At the HSE06 fit to orders, Monte Carlo level, Ni3Cr4NbO12 in P1, #1 (transition: Curie) shows a Curie temperature by the fit to orders in HSE06 of 136 K.
At the HSE06 fit to orders, Monte Carlo level, Rb4CaCr3Cl12 in R-3, #148 (transition: Curie) shows a Curie temperature by the fit to orders in HSE06 of 104 K.
At the HSE06 fit to orders, Monte Carlo level, MgNiFeRuO6 in R3 (transition: Curie) shows a Curie temperature by the fit to orders in HSE06 of 341 K.
At the HSE06 fit to orders, Monte Carlo level, Ni2FeSbO6 in R3, #146 (transition: Curie) shows a Curie temperature by the fit to orders in HSE06 of 166 K.
At the HSE06 fit to orders, Monte Carlo level, NaFeCr4S8 in F-43m (transition: Curie) shows a Curie temperature by the fit to orders in HSE06 of 229 K.
According to HSE06 fit to orders, Monte Carlo, Mn6TeO12 in R-3, #148 (transition: Curie) has a Curie temperature by the fit to orders in HSE06 of 92 K.
According to HSE06 fit to orders, Monte Carlo, VOF in Pmn21, #31 (couplings: orders-hse06, transition: Curie, tesla: 5) has a Curie temperature by the fit to orders in HSE06 of 156 K.
At the HSE06 fit to orders, Monte Carlo level, Gd2Mn2O7 in Imma, #74 shows a Curie temperature by the fit to orders in HSE06 of 51 K.